First-principles data

VTc (Pm-3m) by r2SCAN => real relative permittivity (n² − k²) at 633 nm 11, imaginary part of the dielectric function at 633 nm 29
Au1 La6 Ru2 (No. 12) by r2SCAN => real relative permittivity (n² − k²) at 633 nm -1.5, imaginary part of the dielectric function at 633 nm 22
SrPdAgSi2 (I-4m2) by r2SCAN => real relative permittivity (n² − k²) at 633 nm -6.1, imaginary part of the dielectric function at 633 nm 10
Ga4 Sc3 Zn2 (No. 12) by r2SCAN => real relative permittivity (n² − k²) at 633 nm 3.6, imaginary part of the dielectric function at 633 nm 18
Au3 Cu2 Mg2 (No. 65) by r2SCAN => real relative permittivity (n² − k²) at 633 nm -17, imaginary part of the dielectric function at 633 nm 11
Pd1 Pt4 Zn2 (No. 166) by r2SCAN => real relative permittivity (n² − k²) at 633 nm -11, imaginary part of the dielectric function at 633 nm 19
Mg1 S1 Sc2 (No. 166) by r2SCAN => real relative permittivity (n² − k²) at 633 nm -0.33, imaginary part of the dielectric function at 633 nm 17
ScCo4Zn (F-43m) by r2SCAN => real relative permittivity (n² − k²) at 633 nm -12, imaginary part of the dielectric function at 633 nm 21
Mn1 Te2 Zr6 (No. 189) by r2SCAN => real relative permittivity (n² − k²) at 633 nm 1.4, imaginary part of the dielectric function at 633 nm 24
Hf2ZrAg (P4/mmm) by r2SCAN => real relative permittivity (n² − k²) at 633 nm -5.6, imaginary part of the dielectric function at 633 nm 27
CuAgZn (C2/m) by r2SCAN => real relative permittivity (n² − k²) at 633 nm -16, imaginary part of the dielectric function at 633 nm 2.8
Co7 Ge6 Ti4 (No. 229) by r2SCAN => real relative permittivity (n² − k²) at 633 nm 6.5, imaginary part of the dielectric function at 633 nm 26
Sc3Zr4Al (Immm) by r2SCAN => real relative permittivity (n² − k²) at 633 nm 1.3, imaginary part of the dielectric function at 633 nm 25
Co1 Hf1 Ru1 Sc1 (No. 216) by r2SCAN => real relative permittivity (n² − k²) at 633 nm 8.8, imaginary part of the dielectric function at 633 nm 17
Al1 Hf2 In1 (No. 123) by r2SCAN => real relative permittivity (n² − k²) at 633 nm 0.50, imaginary part of the dielectric function at 633 nm 16
Co1 Hf2 Mo1 (No. 123) by r2SCAN => real relative permittivity (n² − k²) at 633 nm 2.2, imaginary part of the dielectric function at 633 nm 19